Calculated properties

With r2SCAN+U+rVV10, we obtain for Fe2PtCl8 in C2/m a net spin moment of 0.00 Bohr magnetons per atom.

Calculations on SrI2 in Fm-3m with r2SCAN+rVV10 yield a net spin moment of 0.00 Bohr magnetons per atom.

With r2SCAN+rVV10, we obtain for Mg4Fe3O7 in R3 a net spin moment of 0.00 Bohr magnetons per atom.

Calculations on Sr3Fe2O5(OH)2 in Cmmm with r2SCAN+rVV10 yield a net spin moment of 0.00 Bohr magnetons per atom.